{"formula": "Re diffusion along the coincidence interface of Mo(001) with TiN(001)", "case": "coincidence-site match of 8:9 surface cells, θ = 45°, TiN strain -0.7%, -0.7%", "xc": "DFT-PBEsol", "remark": "the same calculation in r2SCAN missed its lab check; an idealized interface", "segregation energy relative to the most stable site in bulk Mo (negative = favourable) [eV]": -0.65}
{"formula": "W diffusion along the Σ5(210)[001] symmetric tilt GB in bcc Mo", "xc": "DFT-PBEsol", "remark": "the same calculation in r2SCAN missed its lab check; may depend on the cell's width", "segregation energy relative to the most stable site in bulk Mo (negative = favourable) [eV]": -0.02}